Calculated properties

Compound; Space group; Case; Functional; Remark; Result
LiHgP; R3m; Se_P center, 12.5% Se doping, +3% biaxial strain in the (111) plane; PW91; -; computed highest occupied to lowest unoccupied eigenvalue gap 0.000 eV
Fe2Se3O9; P63/m; O_i (q = 0) center, supercell of 28 atoms; DFT (PBEsol); not the ground state; computed highest occupied to lowest unoccupied eigenvalue gap 0.200 eV
GeSi3; P2/m; V_Si (q = 0) center (next to 4 Si), supercell of 32 atoms; DFT (PBE); -; computed highest occupied to lowest unoccupied eigenvalue gap 0.000 eV
zinc-blende gallium antimonide; -; Sb_Ga (q = 0) center, supercell of 32 atoms; r2SCAN meta-GGA; doubtful: the moment doesn't fit the electron count, so bands are partly filled on this k-mesh; computed highest occupied to lowest unoccupied eigenvalue gap 0.000 eV
Mg5ZnS6; C2/m; Mg_S (q = 0) center (next to 6 Mg), supercell of 24 atoms; HSE06 hybrid DFT; -; "computed highest occupied to lowest unoccupied eigenvalue gap 0.000 eV; maximum spin magnetic moment on a single atom 0.001 Bohr magnetons"
InGaSe2; P-3m1; Pb_In center, 1 in every 8 substituted; DFT-LDA; -; computed highest occupied to lowest unoccupied eigenvalue gap 0.000 eV
Sn4Pt4SbS15; P3m1; -; PBE+D3(BJ); -; computed highest occupied to lowest unoccupied eigenvalue gap 0.000 eV
SiGe; P3m1; V_Si (q = 0) center (site 2 of 4), supercell of 32 atoms; DFT-LDA; -; computed highest occupied to lowest unoccupied eigenvalue gap 0.000 eV
SnSi5Ge6; Pm; V_Ge (q = 0) center (site 5 of 6), supercell of 24 atoms; DFT (PBE); -; computed highest occupied to lowest unoccupied eigenvalue gap 0.000 eV
CuInSe2; P3m1; -; PBE+D3(BJ); -; computed highest occupied to lowest unoccupied eigenvalue gap 0.000 eV
SnTi2S6; P-3m1; -; DFT (PBE); -; computed highest occupied to lowest unoccupied eigenvalue gap 0.110 eV
Ga6As5Sb; R3; Si_As center (site 3 of 3), 20% Si doping; DFT (PBE); -; computed highest occupied to lowest unoccupied eigenvalue gap 0.000 eV
MgZnTe2; Pmn21; Zn_Te (q = 0) center (next to 3 Mg and 1 Zn), supercell of 32 atoms; HSE06@PBE; -; computed highest occupied to lowest unoccupied eigenvalue gap 1.350 eV
In4SbAs3; P-42m; Se_As center (site 1 of 2), 8.33% Se doping, +3% biaxial strain in the (001) plane; DFT (PBEsol); -; computed highest occupied to lowest unoccupied eigenvalue gap 0.000 eV
Si4Ge3Sn; Pmm2; V_Si (q = 0) center (site 1 of 4), supercell of 32 atoms; GFN1-xTB (tight binding); -; computed highest occupied to lowest unoccupied eigenvalue gap 0.000 eV
Ga5NP4; R3m; -; DFT (PBE); -; "computed highest occupied to lowest unoccupied eigenvalue gap 0.000 eV; computed largest Eg near the Fermi energy 0.229 eV"